1. TaGeSi (space group P4/nmm): DFT (r2SCAN) formation energy -0.29 eV per atom
2. Fe2GaSi (space group P4/mmm): DFT (r2SCAN) formation energy -0.06 eV per atom
3. TaNiPt6 (space group Fmmm): DFT (r2SCAN) formation energy -0.40 eV per atom
4. Y6RhTe2 (space group Pnma): r2SCAN+rVV10 formation energy -0.94 eV per atom
5. MgRuB (space group Fddd): DFT (r2SCAN) formation energy -0.28 eV per atom
6. AuAlTe (space group C2/m): r2SCAN+rVV10 formation energy -0.34 eV per atom
7. Mn2ScO5 (space group Pbam): r2SCAN+U formation energy -2.57 eV per atom
8. Cs2Ag2Cd (space group R-3m): r2SCAN+rVV10 formation energy -0.01 eV per atom
9. Rb2InNp3O12 (space group C2/m): r2SCAN+U formation energy -2.56 eV per atom
10. TlCrTiCl6 (space group C2/c): r2SCAN+U+rVV10 formation energy -1.54 eV per atom
11. NiRh2Te4 (space group C2/m): DFT (r2SCAN) formation energy -0.36 eV per atom
12. Cs3Y2BiTe6 (space group C2/m): r2SCAN+rVV10 formation energy -1.36 eV per atom
13. K3Nb2Se11 (space group P21/c): r2SCAN+rVV10 formation energy -0.88 eV per atom
14. Na3Mn2NpSe6 (space group C2/m): DFT (r2SCAN) formation energy -1.28 eV per atom
15. MgTiCoRh (space group F-43m): DFT (r2SCAN) formation energy -0.46 eV per atom
16. Sr2Y4Cu2Fe2O13 (space group C2/c): r2SCAN+U formation energy -2.81 eV per atom
17. Au2InGaTe4 (space group I-42m): r2SCAN+rVV10 formation energy -0.22 eV per atom
18. K2PbUCl8 (space group P2/m): r2SCAN+U formation energy -1.94 eV per atom
19. CoCu (space group P3m1): DFT (r2SCAN) formation energy 0.04 eV per atom
20. Na4Pm3ErS8 (space group R-3m): DFT (r2SCAN) formation energy -2.11 eV per atom
21. MnP3O9 (space group P212121): r2SCAN+U formation energy -2.34 eV per atom
22. wurtzite LiBr: DFT (r2SCAN) formation energy -1.74 eV per atom; vs observed: LiBr (NaCl type, Fm-3m): formation enthalpy -83.9 kcal/mol (298 K)
23. LaRhPN (space group P4/nmm): DFT (r2SCAN) formation energy -1.39 eV per atom
24. Cs3WCl2F6 (space group C2/m): r2SCAN+U formation energy -2.67 eV per atom